According to PBEsol+DMFT, a (110) slab of MnAl4 (I4/m) (4.4 Å thick film) has a long-time d-shell moment in the paramagnet (maximum over sites) of 2.551 Bohr magnetons and a max. instantaneous d moment of 2.920 Bohr magnetons. At the r2SCAN+rVV10 level, a neutral vacancy on the cadmium sublattice (site 4 of 5) in Cd5HgSeTe5 (P3m1) (36-atom cell, μi = μi(pure element)) (remark: doubtful: it includes the strain energy of another functional's geometry) shows a formation enthalpy of 2.7 eV. At the mTASK level, Na4TlI5 (Immm) shows a calculated direct band gap of 4.984 eV. At the HSEsol level, a (001) slab of Pb2SnS3 (Pmmn) (11.8 Å thick film) shows a calculated direct band gap of 1.390 eV.